First-principles data

GFN1-xTB (tight binding) run on 3R-S2W, at p = 0.5 GPa finished: theoretical smallest valence-to-conduction band gap at the same k-point = 2.137 eV; vs experiment: S2W (3R, R3m) at ambient pressure: smallest direct gap = 2.06 eV (77 K, A exciton transition energy, exciton binding not added)